Calculated properties

clean W(110), reaction MoCl5 → MoCl4* + Cl* at a full inhibitor layer of trimethylamine (bound by NMe3 → C3H8N* + ½ H2; 3.4 per nm²), less one molecule per cell,, 1.48 nm² cell | rev-vdW-DF2//r2SCAN+rVV10 (remark: not checked against measurements; other bonds change too) | reaction energy from the separated reactants to the adsorbed products -5.27 eV
gas-phase dissociative ionization e⁻ + InCl3(py) → InCl3⁺ + pyridine + 2 e⁻, py: pyridine | r2SCAN-D4//ωB97X-D3(BJ) (remark: not checked against measurements) | thermodynamic threshold (T = 0 K) 12.20 eV
the gas-phase ion-pair formation e⁻ + GaCl(NEt2) → GaCl⁻ + NEt2⁺ (rearranged) + e⁻ | ωB97M-V//ωB97X-D3(BJ) (remark: not checked against measurements) | thermodynamic threshold (T = 0 K) 5.66 eV
gas-phase reaction Mg(thd)2 → Mg(thd) + thd, thd: 2,2,6,6-tetramethyl-3,5-heptanedionato | a collision-limit estimate on ωB97M(2)//PBE0-D3(BJ) (remark: not checked against measurements) | log10 of an upper bound on the high-pressure rate constant in s⁻¹ at 200 °C -36.0 | log10 of an upper bound on the high-pressure rate constant in s⁻¹ at 300 °C -25.8 | log10 of an upper bound on the high-pressure rate constant in s⁻¹ at 400 °C -18.6
sapphire (aluminium oxide), Zr_{Al} defect | DD-RSH-CAM (remark: less sure for a partly filled d or f shell; a charge may not be stable; the host's gap may be too wide; this method missed its lab check) | ε(1-/2-) − E_v 9.42 eV | E_c − ε(1-/2-) 0.56 eV | ε(2-/3-) − E_v 9.65 eV | E_c − ε(2-/3-) 0.33 eV
hydroxylated α-cristobalite SiO₂(101) (single silanols, 4.9 OH/nm²), C atom (in C7H12NOZr; bonded to H, 2 C and Zr; one of 5 alike) of the adsorbed product of the step O-Zr(C5H5)(NMe2)2* + H2O → O-Zr(C5H5)(NMe2)(OH)* + HNMe2 (earlier: ZrCp(NMe2)3 binds at O-H and loses NMe2 as HNMe2), coverage 0.61 per nm² | PBEsol ΔSCF on r2SCAN+rVV10 geometries (remark: its lab check passed, but had no case like this; the product may have lower forms) | C 1s BE (vs. E_vac of the adsorbate-free surface, one-point calibration to experiment) 290.25 eV
Al7BN8 in Cm, Cl on N's site, an ordered alloy, on the 2a site with 1 B + 3 Al neighbours at a mean 1.83 Å, with the pure elements as reservoirs | HSE06 (remark: a lower state may be missing; not checked against measurements) | midgap formation energy 2.66 eV | lowest-formation-energy charge state at midgap 2 e | charge-state +2 formation energy (E_F at the VB maximum) -2.39 eV
silicon-I, V_{Si}–V_{Si} pair, charge -1, spin 1/2, about Cs symmetry, nucleus: Si with 3 Si at 2.34 to 2.35 Å, 5.89 Å from the atom with the most spin | HSE06 (remark: the ground state is unsure; may not be the lowest state of this charge; may be spin-contaminated; not the lowest state that a search found; the isotropic part lacks core polarization) | weakest principal silicon-29 hyperfine coupling 270 MHz | ²⁹Si principal hyperfine coupling constant (intermediate in magnitude) 270 MHz | largest-magnitude principal component of A(²⁹Si) 417 MHz
ionizing electron–SiH₂(AsH₃) collision producing SiH₂ + AsH₃⁺ + 2e in the gas phase | B2GP-PLYP-D3(BJ)//ωB97X-D3(BJ) (remark: not checked against measurements) | thermodynamic threshold (T = 0 K) 10.47 eV
net reaction MoO₂Br₂(gas) + 3 HCOOH(gas) → Mo(solid) + 3 CO₂(gas) + 2 HBr(gas) + 2 H₂O(gas) | optB88-vdW//rev-vdW-DF2 (remark: this method missed its lab check, putting depositions too far uphill) | reaction energy (electronic) 0.87 eV | Gibbs free energy change at 200 °C for gaseous reactants and products each at 1 bar -1.08 eV | Gibbs free energy change at 300 °C for gaseous reactants and products each at 1 bar -1.44 eV | Gibbs free energy change at 400 °C for gaseous reactants and products each at 1 bar -1.80 eV
the gas-phase dissociative electron attachment e⁻ + MoOCl(OMe) → MoO(OMe) + Cl⁻ | B2GP-PLYP-D3(BJ)//ωB97X-D3(BJ) (remark: not checked against measurements) | thermodynamic threshold (T = 0 K) 0.84 eV
amorphous Al2SiO5, reaction Si-O + NH3 → Si-NH2 + H-O of one molecule with one Si-O bond, at one 1.57 Å bond picked as typical, with the attacked Si bonded to 4 O, and the leaving O to 1 Si and 1 Al at an angle of 162° to the bond | rev-vdW-DF2 on r2SCAN+rVV10 geometries (remark: barely checked against measurements; a learned potential made the glass; other bonds change too; probably about 0.2 eV too low, to judge by coupled cluster on molecules; the search is unsure in glasses with a metal; the attacked bond doesn't fully break) | relative TS energy ΔE_TS (w.r.t. the gas-phase reactant and guest-free glass) 2.01 eV
amorphous In-Ga-O with In:Ga = 3:1, Ga atom (bonded to 5 O; 3.02 Å from the defect) at interstitial H (charge -1; as H on metal; nearest metals In at 1.8 Å, In at 1.9 Å, Ga at 2.8 Å, Ga at 3.0 Å and Ga at 3.7 Å) | r2SCAN (remark: not checked against measurements; a learned potential made the glass; usually not the lowest form at this charge; without the cell's charged background, about 0.2 eV higher per unit of positive charge; with the core hole its sign may differ) | initial-state Ga 1s core-level shift (CLS) from the mean Ga binding energy in the defect-free film -0.13 eV | Ga 1s BE shift (initial state only, same atom, defective minus pristine) 0.10 eV
clean (001) surface of C54-TiSi₂, HfCl4 adsorbed on a full inhibitor layer of pyridine (bound by pyridine → C5H4N* + H*; 3.8 per nm²), less one molecule per cell,, 1.57 nm² cell, gas at 10 Pa | transition-state theory on rev-vdW-DF2//r2SCAN+rVV10 (remark: not checked against measurements; the slab has a lower form; with estimated vibrations) | log10 of the fractional coverage of physisorbed or chemisorbed intact molecules in equilibrium with the gas at 250 °C, not counting reactions -6.5
a free-standing (110) film of 8 cation layers cut from monoclinic (P21/c) ZrO2, with 4 H2O taken up on each face per 39 Å² cell | one-shot HSE06 on r2SCAN+rVV10 orbitals and geometries (remark: not checked against measurements; some molecules are loosely bound and turn easily; sensitive to the arrangement of H; the k-mesh can miss a band edge) | ionisation energy (mean of both faces) 7.56 eV | electron affinity averaged over both surfaces 2.06 eV | theoretical band gap (counting any surface states) 5.51 eV
cubic indium sesquioxide, Naᵢ migration, path: the lowest for long-range travel, charge +1 | r2SCAN (remark: a rival form or path lies close; not checked against measurements) | activation volume for migration (positive when the barrier increases with pressure) 5.6 Å3 | minimum ∂E_m/∂ε_biax over orientations, (001) plane, tensile strain positive -90 meV/% | strain derivative of the migration barrier for biaxial strain in the (001) plane (tensile positive), maximum over orientations -13 meV/% | minimum strain derivative of the migration barrier over orientations, uniaxial stress along [110] (tensile strain positive) -91 meV/% | upper limit over orientations of the slope of hopping barrier versus tensile strain, uniaxial loading along [110] 43 meV/%
CCHCHCCHO* → CCHCHC* + HCO* on Ir(111) | r2SCAN+rVV10//rev-vdW-DF2 (remark: not checked against measurements) | ΔE_r (each adsorbed species calculated separately) -0.44 eV
trimethyl(pyrrolidino)silane adsorbed on amorphous HfO2 with 6.7 OH per nm², coverage 0.84 per nm², intact | r2SCAN+rVV10 (remark: not checked against measurements; one small patch, and a learned potential made the glass) | adsorption energy, defined as E(adsorbate/surface) − E(surface) − E(free adsorbate) -1.26 eV
gas-phase reaction Ge(NEt2)2 → Ge(NHEt)(NEt2) + C2H4 | transition-state theory on ωB97M(2)//PBE0-D3(BJ) (remark: not checked against measurements) | common logarithm of the unimolecular rate coefficient in the high-pressure limit (s⁻¹), 200 °C -16.6 | common logarithm of the unimolecular rate coefficient in the high-pressure limit (s⁻¹), 300 °C -11.3 | common logarithm of the unimolecular rate coefficient in the high-pressure limit (s⁻¹), 400 °C -7.6
neutral Cl atom interacting with a neutral Ti atom in vacuum, lowest electronic state found, relative to the separate atoms | scalar-relativistic LDA (remark: not checked against measurements) | interaction energy at a separation of 0.5 Å 813.8 eV | interaction energy at a separation of 0.6 Å 486.4 eV | interaction energy at a separation of 0.7 Å 305.4 eV | interaction energy at a separation of 0.8 Å 186.6 eV | interaction energy at a separation of 0.9 Å 112.4 eV | interaction energy at a separation of 1 Å 69.71 eV
perovskite-phase SrTiO₃ with Ba occupying 3 of the Sr sites in 4 formula units, lowest arrangement found, (111) film at -2% biaxial strain, space group Pm, pseudocubic axes a ≤ b ≤ c | PBEsol (remark: not checked against measurements; for one orientation of the dopants) | a-axis lattice constant 3.926 Å | lattice parameter b 3.928 Å | c-axis lattice constant 3.928 Å | V/Z 60.53 Å3 | mean interoctahedral B–X–B bond angle 174.4 deg | largest deviation of α, β or γ from 90° 1.2 deg
Br⁺ formation from ScBr⁺ by Sc loss in the gas phase | ωB97M-V//ωB97X-D3(BJ) (remark: not checked against measurements; includes a large, rough spin-orbit shift) | energy change on dissociation at 0 K 9.03 eV
clean Ru(0001), reaction HfCp(NMe2)3 → C11H22HfN3* + H* (by C-H scission; HfCp(NMe2)3 = (cyclopentadienyl)tris(dimethylamido)hafnium) at a full inhibitor layer of trimethoxy(propyl)silane (bound by Si(nPr)(OMe)3 → SiC6H15O3* + ½ H2; 1.9 per nm²), 1.57 nm² cell, gas at 10 Pa | transition-state theory on optB88-vdW//r2SCAN+rVV10 (remark: not checked against measurements; an unconfirmed saddle; the inhibitors move aside, over an unknown barrier; with estimated vibrations) | Arrhenius activation energy referenced to the adsorbed state at 250 °C 1.67 eV | log10(k/s⁻¹) from the adsorbed state at 250 °C -7.7 | lg(k_rev/s⁻¹), T = 250 °C 9.2 | log10 of the reaction probability at 250 °C -18.5
amorphous In-Ga-O with In:Ga = 1:1, O atom (bonded to 4 In; 2.49 Å from the defect) at an O vacancy holding two H (charge +2; as one H on metal and a hydroxyl; the missing O was bonded to 2 In and 1 Ga; nearest metals Ga at 1.9 Å, In at 2.3 Å, In at 2.3 Å, Ga at 3.6 Å and In at 3.7 Å) | HSE06 on r2SCAN geometries (remark: such values missed their lab check; a learned potential made the glass) | NQCC C_Q for ¹⁷O -1.89 MHz
(CH₃)₃CNH₂* dissociation into CH₃C(CH₃)CH₃* and NH₂* on the N/Ti-terminated TiN(100) surface | RPBE//rev-vdW-DF2 (remark: not checked against measurements) | ΔE_r (each adsorbed species calculated separately) 0.48 eV
Ta₄N₃ in I4/mmm, No. 139, Ru_{Ta} defect, an ordered alloy, the lowest of the inequivalent sites | r2SCAN | q_Bader(Ru) 0.23 e | atomic magnetic moment of ruthenium 0.0 Bohr magnetons | trace of the relaxation volume tensor -2.4 Å3 | shortest ruthenium-nitrogen distance 2.11 Å
underdense amorphous InGaZnO₄ of density 5.24 g/cm³, In atom (bonded to 5 O; 3.95 Å from the defect) at interstitial H (charge +1; as a hydroxyl; nearest metals Ga at 2.4 Å, Ga at 2.5 Å, Ga at 2.5 Å, Ga at 2.6 Å and Zn at 2.8 Å) | r2SCAN (remark: such values missed their lab check, which had only other elements; a learned potential made the glass) | ¹¹⁵In quadrupole coupling C_Q (eQV_zz/h) -199 MHz | asymmetry parameter of the nuclear quadrupole interaction 0.28
Al (aluminum) in Fm3̄m, No. 225, Zr solute–vacancy exchange jump into a neighboring Al site, 2.83 Å jump with fractional vector 0, 0.5, 0.5 | LAK + a wind-force scattering model (remark: the same calculation in r2SCAN missed its lab check) | wind effective valence times resistivity, K, with the current parallel to the atomic jump (negative sign for a wind force along the electron flow) -703 uOhm cm
Br⁻ + CCl₂Br⁺ ion-pair channel of gas-phase CCl₂Br₂ under electron impact | CCSD(T)//ωB97X-D3(BJ) (remark: not checked against measurements) | thermodynamic threshold (T = 0 K) 6.98 eV
SrPd₂Bi₂ in P4/nmm, No. 129, r2SCAN structure | HSE06 + Boltzmann transport with a constant mean free path (remark: the same calculation in r2SCAN missed its lab check; without dispersion, so weakly bound layers or chains may lie too far apart; so anisotropic that a polycrystal's value can lie far from the mean) | apparent carrier concentration from the magnitude of the mean Hall coefficient at 295 K 2.14 ×10²² cm⁻³ | μ_H/λ at 295 K (mean free path λ in nm) 1.47 cm2/V·s
gas-phase dissociation SnCl3(OEt) → SnCl3 + OEt | PBE0-D3(BJ)//ωB97X-D3(BJ) (remark: not checked against measurements; a structure keeps a stray imaginary mode) | dissociation energy at 0 K 2.84 eV
amorphous In-Ga oxide (In:Ga = 2:1), Ga atom (bonded to 6 O at 1.90 to 2.14 Å), defect-free, quenched sample 2 | HSE06 on r2SCAN geometries (remark: such values missed their lab check; a learned potential made the glass) | NQCC C_Q for Ga-71 23.8 MHz